Formula & Symmetry & System & Theory & Remark & Result \\
\hline
alpha-quartz silicon dioxide & - & boron–vacancy defect pair (B_Si–V_O), net spin 0 μB at charge +1 and 1 μB at charge 0, in a metastable form at charge +1 & hybrid DFT (HSE06) & the carrier changes its orbital on the way; such barriers missed their lab check, and real ones can be far lower & height of the crossing point above the initial-state minimum in the configuration coordinate diagram, hole capture at q = 0 0.41 eV; Marcus barrier height for hole trapping at the defect with charge 0 0.13 eV \\
IGZO & P2/m, No. 10 & nitrogen at the oxygen position, with its cations ordered, on the O site with 2 Ga + 2 Zn neighbours at a mean 1.99 Å, net spin 2 μB at charge +1 and 1 μB at charge 0, in a metastable form at charge 0 & HISS & one charge is never the lowest (negative U); such barriers missed their lab check, and real ones can be far lower & classical activation energy for electron capture at charge +1, from the CC diagram 0.54 eV; electron capture barrier from Marcus theory (initial charge state +1) 0.75 eV; height of the crossing point above the initial-state minimum in the configuration coordinate diagram, hole capture at q = 0 0.04 eV; Marcus barrier height for hole trapping at the defect with charge 0 0.02 eV \\
corundum (aluminum oxide) & - & gold interstitial, net spin 0 μB at charge +3 and 1 μB at charge +2, in a metastable form at charge +2 & DD-r²SCAN & the same atoms are lower as another defect; one vibration describes it poorly; such barriers missed their lab check, and real ones can be far lower & height of the crossing point above the initial-state minimum in the configuration coordinate diagram, hole capture at q = +2 1.27 eV \\
4H-SiC & P63mc & interstitial Ti, net spin 3 μB at charge +1 and 2 μB at charge 0 & HISS & the spin is unsure; from an extrapolated curve; such barriers missed their lab check, and real ones can be far lower & classical activation energy for electron capture at charge +1, from the CC diagram 0.00 eV \\
hexagonal gallium(III) nitride & - & potassium at the gallium position, net spin 0 μB at charge +2 and 1 μB at charge +1 & DD-r²SCAN & the spin is unsure; may be a broken-symmetry spin state; such barriers missed their lab check, and real ones can be far lower & height of the crossing point above the initial-state minimum in the configuration coordinate diagram, hole capture at q = +1 0.00 eV; Marcus barrier height for hole trapping at the defect with charge +1 0.00 eV \\
CuAu-I ordered In0.5Ga0.5As & - & platinum at the gallium position, net spin 1 μB at charge 0 and 0 μB at charge -1 & HISS & from an extrapolated curve; such barriers missed their lab check, and real ones can be far lower & height of the crossing point above the initial-state minimum in the configuration coordinate diagram, hole capture at q = -1 0.21 eV \\
monoclinic hafnia & P21/c, No. 14 & indium–vacancy defect pair (In_Hf–V_O), on the O site with 3 Hf neighbours at a mean 2.08 Å, net spin 1 μB at charge 0 and 0 μB at charge -1 & DFT (r2SCAN) & one charge is never the lowest (negative U); one vibration describes it poorly; the host also self-traps holes; such barriers missed their lab check, and real ones can be far lower & height of the crossing point above the initial-state minimum in the configuration coordinate diagram, hole capture at q = -1 0.43 eV; Marcus barrier height for hole trapping at the defect with charge -1 0.24 eV \\
zinc-blende InP & F-43m & Au on In's site, net spin 1 μB at charge -1 and 0 μB at charge -2 & HISS & such barriers missed their lab check, and real ones can be far lower & classical activation energy for electron capture at charge -1, from the CC diagram 0.57 eV; electron capture barrier from Marcus theory (initial charge state -1) 0.54 eV; Marcus barrier height for hole trapping at the defect with charge -2 1.08 eV \\
beta-silicon nitride & P63/m, No. 176 & phosphorus–hydrogen defect pair (P_Si–H_i), net spin 0 μB at charge +2 and 1 μB at charge +1, in a metastable form at charge +2 & hybrid DFT (HSE06) & a lower electronic state was found; it has rearranged away from the named sites; one charge is never the lowest (negative U); the pair isn't bound at some charges; the carrier changes its orbital on the way; one vibration describes it poorly; such barriers missed their lab check, and real ones can be far lower & height of the crossing point above the initial-state minimum in the configuration coordinate diagram, hole capture at q = +1 0.25 eV \\
monoclinic zirconium dioxide & - & zirconium vacancy, net spin 0 μB at charge 0 and 1 μB at charge -1 & HISS & a lower electronic state was found; one vibration describes it poorly; from an extrapolated curve; such barriers missed their lab check, and real ones can be far lower & classical activation energy for electron capture at charge 0, from the CC diagram 0.13 eV; electron capture barrier from Marcus theory (initial charge state 0) 0.00 eV \\
beta-gallium(III) oxide & - & oxygen vacancy, on the O site with 3 Ga neighbours at a mean 1.91 Å, net spin 1 μB at charge +1 and 0 μB at charge 0, in a metastable form at charge 0 & DFT (r2SCAN) & one charge is never the lowest (negative U); the host also self-traps holes; such barriers missed their lab check, and real ones can be far lower & height of the crossing point above the initial-state minimum in the configuration coordinate diagram, hole capture at q = 0 0.09 eV; Marcus barrier height for hole trapping at the defect with charge 0 0.11 eV \\
ordered Hf0.5Zr0.5O2 & Pc, No. 7 & copper at the hafnium position, net spin 2 μB at charge -1 and 1 μB at charge -2 & DFT (r2SCAN) & from an extrapolated curve; such barriers missed their lab check, and real ones can be far lower & classical activation energy for electron capture at charge -1, from the CC diagram 1.94 eV \\